DFT results

NaMgBi in P4/nmm / PET-OMAD-S (machine-learned potential) / C44 10.85 GPa / Poisson's ratio (Hill) 0.261 / aggregate compressional wave velocity VP 2.922 km/s / shear sound speed (polycrystalline) 1.662 km/s / Debye temperature derived from elastic moduli 179.9 K
C1 N1 Nb1 Ta1 in P4/mmm, +2.4% biaxial strain in the (001) plane, other dimensions held / MACE-MPA-0 (machine-learned potential) / ΔE vs. the undeformed cell 32.01 meV/atom / mean in-plane stress σ∥ (positive = tensile) 17.77 GPa
Sb2OS2 (antimony oxysulfide), nanosheet, +2.4% uniaxial strain in its plane, at right angles to a shortest lattice vector / r2SCAN / calculated minimum direct energy gap 2.352 eV
ScVTe4 in P-6m2 / PBE+D3(BJ) / electronic DOS in a window of about ±0.2 eV centered on the Fermi energy 0.543 states/eV per atom / degree of spin polarisation around EF -4.01 % / largest single-site spin moment (m_max) 0.921 μB
Mg1 O2 Pb1 in P4mm / LDA / E_form -1.73 eV per atom
C1 Ge3 Sn4 in P-43m, -1.2% uniaxial strain along [111] / GFN1-xTB (tight binding) (remark: doubtful: the cells may differ in a second way, such as a distortion that only some of them made, so their differences needn't come from the stated change) / ΔE vs. the undeformed cell -24.35 meV/atom / uniaxial tensile stress (negative in compression) -0.049 GPa
Bi2 Se1 in I41/amd, +1.5% uniaxial strain along [001] / GFN1-xTB (tight binding) / ΔE vs. the undeformed cell 1.769 meV/atom / uniaxial tensile stress (negative in compression) 1.213 GPa
MnSe (manganese selenide) in P63/mmc, +1% uniaxial strain along [0001], other dimensions held / PET-OMat-S (machine-learned potential) / lowest q = 0 optical phonon frequency ν_opt (minus sign if imaginary) 124.2 1/cm
In2Al3As3Sb2 in R3m / MACE-MPA-0 (machine-learned potential) (remark: without LO-TO splitting) / top zone-centre optical mode 334 1/cm
TlSe-type InGaSe2 in I4/mcm, -1.5% biaxial strain in the (110) plane / r2SCAN / calculated band-gap energy 0.00 eV
fcc palladium / PBEsol / C44 77.62 GPa / Poisson's ratio (Hill) 0.379 / aggregate compressional wave velocity VP 4.774 km/s / shear sound speed (polycrystalline) 2.108 km/s / Debye temperature derived from elastic moduli 290.3 K; vs expt.: C44 = 71.7 GPa (single crystal), Poisson's ratio = 0.394 (fcc, 298 K, annealed), longitudinal speed of sound = 4.68 km/s, transverse speed of sound = 1900 m/s (fcc), Debye temperature = 283 K (fcc, 0 K, calorimetric)
HfZrNbN3 in P3m1 / PBE / compression modulus 270 GPa